{"compound": "tetragonal Ti15Sr8Ba8SiO48", "space_group": "I4mm, #107", "method": "r2SCANh", "calculated band gap with spin-orbit coupling [eV]": 3.08, "density [g/cm³]": 5.63, "energy above competing phases [meV/atom]": 24}
{"compound": "monoclinic strontium cadmium titanium oxide (Sr7CdTi12O32)", "space_group": "Cm, #8", "method": "DFT-HSE06", "calculated band gap with spin-orbit coupling [eV]": 4.44, "density [g/cm³]": 4.42, "energy above competing phases [meV/atom]": 29}
{"compound": "tetragonal In7SbAs8S32", "space_group": "I-4, #82", "method": "HSEsol", "calculated band gap with spin-orbit coupling [eV]": 1.65, "density [g/cm³]": 3.44, "energy above competing phases [meV/atom]": 100}
{"compound": "rhombohedral scandium indium gallium oxide (Sc15In16GaO48)", "space_group": "R3, #146", "method": "r2SCANh", "calculated band gap with spin-orbit coupling [eV]": 4.64, "density [g/cm³]": 5.77, "energy above competing phases [meV/atom]": 40}
{"compound": "Ag8Ta3Nb4AsO24", "space_group": "I4/mmm", "method": "DFT-HSE06", "calculated band gap with spin-orbit coupling [eV]": 2.70, "density [g/cm³]": 7.70, "energy above competing phases [meV/atom]": 91}
{"compound": "monoclinic magnesium beryllium niobium oxide (Mg15BeNb32O96)", "space_group": "C2, #5", "method": "DFT-HSE06", "calculated band gap with spin-orbit coupling [eV]": 5.14}
{"compound": "Ba8Bi15SbO48", "space_group": "P312", "method": "DFT-HSE06", "calculated band gap with spin-orbit coupling [eV]": 2.86}
{"compound": "tetragonal Zn16Hg8Mg7SrSe32", "space_group": "P-42m, #111", "method": "HSEsol", "calculated band gap with spin-orbit coupling [eV]": 1.73, "density [g/cm³]": 5.63, "energy above competing phases [meV/atom]": 42}
{"compound": "Bi8Cd16Sb7PO48", "space_group": "R3", "method": "r2SCANh", "calculated band gap with spin-orbit coupling [eV]": 3.01, "density [g/cm³]": 7.88, "energy above competing phases [meV/atom]": 76}
{"compound": "monoclinic TiIn8Si7O28", "space_group": "Cm, #8", "method": "r2SCANh", "calculated band gap with spin-orbit coupling [eV]": 4.54, "density [g/cm³]": 5.03, "energy above competing phases [meV/atom]": 11}
{"compound": "monoclinic gadolinium scandium niobium oxide (Gd7ScNb8O32)", "space_group": "C2, #5", "method": "DFT-HSE06", "calculated band gap with spin-orbit coupling [eV]": 5.15}
{"compound": "triclinic Cd8HgMg7Te8Se8", "space_group": "P1, #1", "method": "HSEsol", "calculated band gap with spin-orbit coupling [eV]": 1.21, "density [g/cm³]": 5.04, "energy above competing phases [meV/atom]": 72}